Calculations on an O atom (neighbours Ga at 1.82 Å (which has 4 O), Ga at 1.89 Å (4 O), In at 2.18 Å (6 O); 2.99 Å from the defect) at an O vacancy holding one H (charge +1; as H on metal; the missing O was bonded to 1 Ga and 2 Zn; nearest metals Ga at 1.7 Å, Zn at 2.0 Å, Ga at 3.0 Å, Zn at 3.1 Å and Ga at 3.7 Å) in amorphous InGaZnO4 with a low mass density of 5.53 g cm⁻³ with HSE06 ΔSCF on r2SCAN geometries (remark: not checked against measurements; a learned potential made the glass; without the cell's charged background, about 0.2 eV higher per unit of positive charge) yield a core-level O 1s binding-energy shift (relative to its element's mean in the defect-free film) of 0.39 eV.